Computed values

crystal & space group & system & functional & remark & result \\
\hline
K₂H₆PbO₆ & R3̄ & - & HSE06 & - & computed widest gap near the Fermi level 3.899 eV; computed gap between filled and empty levels 3.899 eV \\
Nb3N & Pnma & - & r2SCAN & - & lattice constant a 5.517 Å; lattice constant b 8.016 Å; lattice constant c 5.471 Å; density 8.036 g/cm³; mean distance to the nearest neighbour 2.138 Å; shortest distance between two atoms 2.128 Å \\
W₆TaTi & P4/mmm & vanadium dopant on a tantalum site, site fraction 1/4 & PBEsol & - & density of states within about 0.4 eV of the Fermi level 0.584 states/eV per atom \\
Ga₂ZnPo₄ & I4̄2m & - & r2SCAN & - & formation energy -0.27 eV/atom \\
Ni₈P & I4/mmm & platinum dopant on a nickel site (next to 11 Ni and 1 P), site fraction 1/24 & r2SCAN & - & lattice constant a 7.353 Å; lattice constant c 3.544 Å; mean distance from the doped site to its 12 nearest neighbours 2.531 Å; change in volume per atom 2.238 % \\
(010)-oriented NbLuSr₂O₆ surface & P2₁/c & slab thickness = 11.6 Å & HISS & - & computed smallest direct gap 5.247 eV \\
(100)-oriented AuCs₃Ge₄ surface & Pmmn & slab thickness = 7.1 Å & r2SCAN & - & surface energy 0.26 J/m2 \\
Co₃Fe₂ & I4/mmm & - & HISS & - & density of states within about 0.4 eV of the Fermi level 0.178 states/eV per atom; spin polarisation near the Fermi level 7.40 %; largest spin moment on one atom 3.304 μB \\
Pt₂IrMo₃ & P2/m & - & r2SCAN & - & volume 15.0 Å³/atom \\
Zn₆Cu₂Mn & C2/m & - & r2SCAN & not the ground state & shortest distance between two atoms 2.526 Å \\
In₂RuY₆ & P31m & germanium dopant on an indium site, site fraction 1/6 & BLYP & doubtful: it includes the strain energy of another functional's geometry & substitution energy -0.98 eV \\
Zr4NbC5 & I4/mmm & Hf substituting for Nb, 1 in 5 & HSE06 & - & density of states within about 0.4 eV of the Fermi level 0.152 states/eV per atom \\
copper palladium nitride & Pm3̄m & platinum dopant on a palladium site, site fraction 1/8 & PBEsol & - & substitution energy 0.38 eV \\
(101)-oriented Pd₄WV surface & P4/mmm & slab thickness = 10.6 Å & r2SCAN & doubtful & net magnetic moment 0.01 μB/atom \\
PtIrSi & F4̄3m & arsenic dopant on a silicon site, site fraction 1/8 & PET-MAD-S 1.6 (machine-learned potential) & - & substitution energy 1.84 eV \\
beta-zinc molybdate & - & manganese dopant on a molybdenum site, site fraction 1/4 & PBEsol & - & substitution energy 3.83 eV \\